ErMn2Si2 [I4/mmm, No. 139] | HSE06 | calculated band gap 0.0 eV
MgCo4Ge6 [I-42m], (001) surface, 4.3 Å film | vdW-DF3-opt2 | calculated band gap 0.0 eV